First-principles data

1. TiPtRu2 (space group P4/mmm, no. 123), using the TiPtNi2 cell parameters: hybrid DFT (HSE06) N(E) within ~0.2 eV of E_F 0.700 states/eV per atom, ⟨v_F⟩ 5.572 10⁵ m/s
2. Zr2SiAsTe2 (space group P-4m2), +2.25% biaxial strain in the (001) plane: HSE06+D3(BJ) (remark: doubtful: it relaxed to a cell whose proportions differ from the given one's by over 8%) N(E) within ~0.2 eV of E_F 0.183 states/eV per atom, E_strain 2.681 meV/atom, half-trace of the in-plane stress tensor (compression negative) -0.134 GPa
3. BaAuIn3 (space group I4mm, no. 107): LDA (VWN) N(E) within ~0.2 eV of E_F 0.412 states/eV per atom
4. Pd3AgCu2 (space group P-3m1, no. 164): HISS N(E) within ~0.2 eV of E_F 0.267 states/eV per atom
5. TiMoGe2Si2 (space group Amm2, no. 38), ε = +2% along [001], all other strain components zero: DFT-LDA N(E) within ~0.2 eV of E_F 0.442 states/eV per atom, E_strain 6.040 meV/atom, applied uniaxial stress (σ > 0 for tension) 6.696 GPa
6. SrRh2SiAs (space group I4mm, no. 107): r2SCAN+rVV10 N(E) within ~0.2 eV of E_F 0.516 states/eV per atom
7. Mg3Y3IrSi2 (space group P-62m, no. 189): optB86b-vdW N(E) within ~0.2 eV of E_F 0.499 states/eV per atom
8. YPdP (space group P63/mmc), on the lattice of LaPdP: AM05 N(E) within ~0.2 eV of E_F 0.409 states/eV per atom
9. Hf2CuPdAl2 (space group C2/m): HISS N(E) within ~0.2 eV of E_F 0.665 states/eV per atom
10. Ti2NAs (space group R3m, no. 160): hybrid DFT (HSE06) N(E) within ~0.2 eV of E_F 0.143 states/eV per atom
11. CoCu (space group Pm-3m): DFT (r2SCAN) N(E) within ~0.2 eV of E_F 0.860 states/eV per atom, ⟨v_F⟩ 3.775 10⁵ m/s, spin polarization P close to the Fermi level -66.11 %, maximum site-projected spin moment 1.852 Bohr magnetons
12. HfZr2Se3Te3 (space group P3m1, no. 156), at p = 4.5 GPa: MS-PBEl N(E) within ~0.2 eV of E_F 0.260 states/eV per atom
13. Ir2Ni (space group Immm): SG4 N(E) within ~0.2 eV of E_F 1.102 states/eV per atom, ⟨v_F⟩ 3.694 10⁵ m/s, Drude plasma energy ħω_p averaged over directions 6.217 eV, ⟨ρλ⟩ (orientational average) 6.000 10⁻¹⁶ Ω m²
14. ordered ZrS1.5Te0.5 (space group P3m1, no. 156): hybrid DFT (HSE06) N(E) within ~0.2 eV of E_F 0.143 states/eV per atom
15. Ti3NiPd2Ge3 (space group Amm2, no. 38), uniaxial strain ε = +4.5% along [100]: r2SCAN+SOC N(E) within ~0.2 eV of E_F 0.584 states/eV per atom, E_strain 13.79 meV/atom, applied uniaxial stress (σ > 0 for tension) 6.842 GPa
16. InGa4As2Sb3 (space group R3m, no. 160), uniaxial strain ε = -0.75% along [0001]: MS-PBEl N(E) within ~0.2 eV of E_F 0.031 states/eV per atom
17. NbAuLi (space group Cmme, no. 67), at p = 12 GPa: DFT-LDA N(E) within ~0.2 eV of E_F 0.518 states/eV per atom
18. Tl2Se (thallium(I) selenide) (space group P-3m1, no. 164): r2SCAN+SOC N(E) within ~0.2 eV of E_F 0.061 states/eV per atom
19. CSi7 (space group Amm2, no. 38): DFT (PBEsol) N(E) within ~0.2 eV of E_F 0.110 states/eV per atom
20. Sc2SeS (space group P63/mmc): optB88-vdW N(E) within ~0.2 eV of E_F 0.401 states/eV per atom, total-energy difference E − E_R3m -39.95 meV/atom
21. Mg3Zn2Cu (space group Cmmm), on the lattice of Mg3Au2Cu: hybrid DFT (HSE06) N(E) within ~0.2 eV of E_F 0.291 states/eV per atom
22. NbPt2Cu (space group Pmmm, no. 47): SCAN N(E) within ~0.2 eV of E_F 0.472 states/eV per atom, ⟨v_F⟩ 6.046 10⁵ m/s
23. Pd2Cu2Zn (space group I4/mmm, no. 139), using the Pd2Au2Zn cell parameters: SCAN N(E) within ~0.2 eV of E_F 0.306 states/eV per atom
24. B5N4As (space group Imm2, no. 44): DFT (r2SCAN) N(E) within ~0.2 eV of E_F 0.015 states/eV per atom